Computed values

Formula & System & Theory & Remark & Result \\
\hline
dissociation of adsorbed AlF3 into AlF2* and F* on Al-terminated Al3Ta(110) & - & r2SCAN+rVV10//rev-vdW-DF2 & the same calculation in rev-vdW-DF2 missed its lab check; the top lies below the separated reactants or products & reaction barrier measured from the adsorbed reactant 0.85 eV; E_a,app (from the gas-phase reactant) -1.84 eV \\
reaction cyclo[CCHCHCHCH]* → CHCHCHCHC* on Si-terminated C54-TiSi2(111) & - & r2SCAN+rVV10//rev-vdW-DF2 & the same calculation in rev-vdW-DF2 missed its lab check; the surface itself rearranges & reaction barrier measured from the adsorbed reactant 1.47 eV \\
surface reaction CCF3_ads → CCF2_ads + F_ads on single-crystal Ir(111) & - & rev-vdW-DF2 & this method missed its lab check & reaction barrier measured from the adsorbed reactant 1.13 eV \\
surface reaction CH3O_ads → CH3_ads + O_ads on single-crystal Mo(110) & - & RPBE//rev-vdW-DF2 & a stray imaginary mode, so a lower structure may lie near & reaction barrier measured from the adsorbed reactant 1.17 eV \\
reaction Rh(cyclo[CH2CHCHCHCHCH])(EtCp)* → Rh(EtCp)* + cyclo[CH2CHCHCHCHCH]* on Rh(211) & - & optB88-vdW//rev-vdW-DF2 & the same calculation in rev-vdW-DF2 missed its lab check; a bond is so stretched that an adsorbate may be little more than its pieces & reaction barrier measured from the adsorbed reactant 0.25 eV \\
reaction Mo(N(CH3)2)3N* → Mo(N(CH3)2)2N* + N(CH3)2* on Mo/N-terminated β-Mo2N(001) & - & optB88-vdW//rev-vdW-DF2 & the same calculation in rev-vdW-DF2 missed its lab check & reaction barrier measured from the adsorbed reactant 0.64 eV \\
reaction acac* → CH3C(CH)O* + CH3CO* on Ru(10-15) & acac: acetylacetonate & optB88-vdW//rev-vdW-DF2 & the same calculation in rev-vdW-DF2 missed its lab check & reaction barrier measured from the adsorbed reactant 0.71 eV \\
reaction C2* → 2 C* on Si-terminated PtSi(011) (axes b < a < c) & - & r2SCAN+rVV10//rev-vdW-DF2 & the same calculation in rev-vdW-DF2 missed its lab check; the surface itself rearranges & reaction barrier measured from the adsorbed reactant 2.83 eV \\
surface dissociation step RhI2* + * → RhI* + I* on Al/Rh-terminated RhAl(110) & - & rev-vdW-DF2 & this method missed its lab check & reaction barrier measured from the adsorbed reactant 0.55 eV \\
SiF2CH3(ads) → CH3(ads) + SiF2(ads) on Si-terminated t-MoSi2(112) & - & optB88-vdW//rev-vdW-DF2 & the same calculation in rev-vdW-DF2 missed its lab check; only an estimate, as no saddle converged & reaction barrier measured from the adsorbed reactant 0.96 eV \\
splitting of adsorbed SiBr2Cl into adsorbed SiBrCl and one bromine adatom on the silicon-terminated (210) face of TiSi (axis lengths b < c < a) & - & optB88-vdW//rev-vdW-DF2 & the same calculation in rev-vdW-DF2 missed its lab check & reaction barrier measured from the adsorbed reactant 0.07 eV \\
the reaction Al(acac)Cl2* → Al(acac)Cl* + Cl* on Al/Co-terminated CoAl(110) & acac: acetylacetonate & RPBE//rev-vdW-DF2 & the saddle has no imaginary mode on a rigid slab; the reactant is unbound in this method, so this means little & reaction barrier measured from the adsorbed reactant 0.35 eV \\